Compound; Symmetry; Theory; Result
VPtGa; F-43m, cubic; r2SCAN meta-GGA; "volumetric mass density 10.50 g/cm^3; average nearest-neighbor distance 2.531 angstrom; lattice constant a 5.846 angstrom; average V-site bond length (4 nearest neighbors) 2.531 angstrom"
Pd3In; Pmm2, orthorhombic; DFT (PBEsol); "volumetric mass density 11.44 g/cm^3; average nearest-neighbor distance 2.735 angstrom; lattice constant a 3.059 angstrom; b 4.489 angstrom; lattice constant c 4.588 angstrom; average In-site bond length (12 nearest neighbors) 2.831 angstrom"
ScCu4In; F-43m, cubic; r2SCAN meta-GGA; "volumetric mass density 7.968 g/cm^3; average nearest-neighbor distance 2.621 angstrom; lattice constant a 7.014 angstrom; average Sc-site bond length (16 nearest neighbors) 2.940 angstrom"
ScYN2; P4/nmm; r2SCAN meta-GGA; "volumetric mass density 5.101 g/cm^3; average nearest-neighbor distance 2.256 angstrom; lattice constant a 3.349 angstrom; lattice constant c 9.393 angstrom; average Y-site bond length (6 nearest neighbors) 2.396 angstrom"
Bi4Se4I3Br; Cm, monoclinic; r2SCAN+D3(BJ); "volumetric mass density 6.347 g/cm^3; average nearest-neighbor distance 2.934 angstrom; lattice constant a 13.43 angstrom; b 8.402 angstrom; lattice constant c 9.887 angstrom; conventional unit-cell parameter β 130.9 °"
Hf4InGeN2; P-6m2; r2SCAN meta-GGA; "volumetric mass density 12.09 g/cm^3; average nearest-neighbor distance 2.420 angstrom; lattice constant a 3.235 angstrom; lattice constant c 14.08 angstrom; average Ge-site bond length (12 nearest neighbors) 3.022 angstrom"
YPtAs; P-6m2, hexagonal; r2SCAN meta-GGA; "volumetric mass density 9.781 g/cm^3; average nearest-neighbor distance 2.682 angstrom; lattice constant a 4.255 angstrom; lattice constant c 3.887 angstrom; average Y-site bond length (12 nearest neighbors) 3.132 angstrom"
ZnAgCu; I4mm, tetragonal; r2SCAN meta-GGA; "volumetric mass density 9.310 g/cm^3; average nearest-neighbor distance 2.565 angstrom; lattice constant a 3.020 angstrom; lattice constant c 9.265 angstrom; average Zn-site bond length (12 nearest neighbors) 2.739 angstrom"
Sr3Ca5N4F4; Cm, monoclinic; r2SCAN meta-GGA; "volumetric mass density 3.662 g/cm^3; average nearest-neighbor distance 2.456 angstrom; lattice constant a 12.44 angstrom; b 7.360 angstrom; lattice constant c 7.263 angstrom; conventional unit-cell parameter β 125.7 °"
PtPbS2Se; C2/m; rVV10; "volumetric mass density 6.902 g/cm^3; average nearest-neighbor distance 2.475 angstrom; lattice constant a 15.63 angstrom; b 3.745 angstrom; lattice constant c 9.510 angstrom; conventional unit-cell parameter β 109.5 °"
TaPtS3Se; P3m1; r2SCAN+D3(BJ); "volumetric mass density 7.729 g/cm^3; average nearest-neighbor distance 2.459 angstrom; lattice constant a 3.408 angstrom; lattice constant c 11.77 angstrom; average Pt-site bond length (6 nearest neighbors) 2.422 angstrom"
YRhSe; F-43m, cubic; r2SCAN meta-GGA; "volumetric mass density 7.227 g/cm^3; average nearest-neighbor distance 2.724 angstrom; lattice constant a 6.290 angstrom; average Se-site bond length (4 nearest neighbors) 2.724 angstrom"